Computed values

formula & symmetry & system & functional & remark & result \\
\hline
hexagonal Mo$_3$WN$_4$ & P-6m2, #187 & +1.6% uniaxial strain along [11-20] & HSE06 hybrid DFT & - & volume per atom 10.0 Å³ per atom \\
Al2Si2S3O3 & P1 & - & LAK & doubtful: the cell and its end members may not have kept one structure & enthalpy of mixing ΔH$_{mix}$ from the P-31m end members AlSiO$_3$ and AlSiS$_3$ 124.5 meV atom⁻¹ \\
triclinic Ru$_3$As$_7$P$_5$ & P1, #1 & +3% uniaxial strain along [010], other dimensions held & DFT (PBEsol) & without LO-TO splitting & highest Γ-point phonon frequency 408 1/cm \\
orthorhombic CaSn$_2$Se$_3$ & Immm, #71 & - & r2SCAN meta-GGA & - & E$_{form}$ -1.02 eV per atom \\